| Compound | Space group | System | Theory | Remark | Formation energy [eV] |
|---|---|---|---|---|---|
| La6SnSb | P4/mmm, no. 123 | neutral vacant Sn site (VSn), 32-atom cell, from the pure elements | r2SCAN | - | 3.7 |
| CsRbAgSb | P2_1/m, no. 11 | neutral Ag self-interstitial (Ag_i), 32-atom cell, from the pure elements | r2SCAN | doubtful: it includes the strain energy of another functional's geometry | 1.9 |
| Pt4Au5 | I4/mmm, no. 139 | neutral vacant Au site (VAu) (next to 6 Au and 6 Pt), 27-atom cell, Pt-rich | r2SCAN | - | 1.0 |
| Y2NCl3 | Pbcn | neutral N vacancy, 24-atom cell, from the pure elements | PET-OMat-S (machine-learned potential) | - | 4.4 |
| Ca2Pt4Zn3Ga | P-4m2, no. 115 | neutral vacant Zn site (VZn) (4-fold site), 30-atom cell, from the pure elements | r2SCAN | - | 1.3 |
| TiSi3O8 | Pmmm, no. 47 | neutral vacant O site (VO) (site 4 of 4), 36-atom cell, from the pure elements | PBEsol | doubtful: the cell isn't fully relaxed | 5.1 |
| ZrTiSe2Te2 | P3m1, no. 156 | neutral Te-on-Se antisite defect (TeSe) (next to 3 Zr), 24-atom cell, from the pure elements | r2SCAN+D3(BJ) | - | 0.9 |
| Zr5TiZn6 | Cmmm, no. 65 | neutral vacant Zn site (VZn) (next to 1 Ti, 6 Zn and 7 Zr), 36-atom cell, from the pure elements | PET-OMat-S (machine-learned potential) | - | 1.6 |
| Ag3Cu | P4/nmm | neutral Cu vacancy, 32-atom cell, Cu-rich | PET-OMat-S (machine-learned potential) | - | 0.6 |
| GaAl4B3N8 | Cm, no. 8 | neutral vacant Al site (VAl) (site 4 of 4), 32-atom cell, from the pure elements | SOGGA11 | doubtful: it includes the strain energy of another functional's geometry | 9.5 |
| double perovskite Ca2AlNbO6 | - | neutral vacant O site (VO) (site 1 of 3), 40-atom cell, from the pure elements | r2SCAN+rVV10 | doubtful: it includes the strain energy of another functional's geometry | 7.1 |
| LaAgSeTe | R-3m, no. 166 | neutral Se self-interstitial (Se_i), 32-atom cell, from the pure elements | r2SCAN-L | doubtful: it includes the strain energy of another functional's geometry | 0.5 |
| SnGeTe2 | C2 | neutral Sn vacancy (site 3 of 3), 36-atom cell, from the pure elements | PBEsol | doubtful | 0.6 |
| NiAg2Cu4 | I4mm, no. 107 | neutral Ni-on-Cu antisite defect (NiCu) (next to 12 Cu and 1 Ni), 35-atom cell, from the pure elements | PBEsol | - | 0.1 |
| Sc2IrAg | Fm-3m | neutral Sc vacancy, 32-atom cell, from the pure elements | r2SCAN | doubtful | 2.9 |
| W2Mo2Se3Te5 | P3m1, no. 156 | neutral vacant Te site (VTe) (site 1 of 5), 36-atom cell, from the pure elements | r2SCAN+rVV10 | - | 2.8 |